We ran HSE06 hybrid DFT on ordered Ta0.75Nb0.25Al3 (space group Im-3m) and found that its computed bandgap is 0.00 eV.
When Na4Co3IrTe8 (space group R-3m) is calculated with PBEsol+DMFT, the computed bandgap is 0.00 eV.
When RuPdNi2B2 (space group Fmm2) (under biaxial strain of -2.4% in the (010) plane) is calculated with HSE06 hybrid DFT, the computed bandgap is 0.00 eV.
When K2TeAt6 (space group I4/m) is calculated with WC, the computed bandgap is 1.21 eV.
When NbS (space group P-6m2) (+1% biaxial strain in the (10-10) plane) is calculated with r²SCAN+rVV10+SOC, the computed bandgap is 0.00 eV.
We ran r²SCAN+rVV10 on TiW2O8 (space group P-3m1) and found that its computed bandgap is 2.91 eV.
We ran DD-r²SCANH on carbon dioxide (space group Pbcn) and found that its computed bandgap is 12.04 eV.
We ran r2SCAN meta-GGA on Ni2In3 (space group P-3m1) (-2.4% uniaxial strain along [0001]) and found that its computed bandgap is 0.00 eV.
We ran GGA-PBEsol on TiTaGe (space group P4/nmm) and found that its computed bandgap is 0.00 eV.
We ran BEEF-vdW on LaCr2Si2 (space group I4/mmm) (-0.8% uniaxial strain along [110]) and found that its computed bandgap is 0.00 eV.
We ran QSGW on Y2Se3 (space group P-3m1) and found that its computed bandgap is 2.22 eV.
We ran r2SCAN meta-GGA on ordered InFeS0.5Te1.5 (space group P3m1) and found that its computed bandgap is 0.00 eV.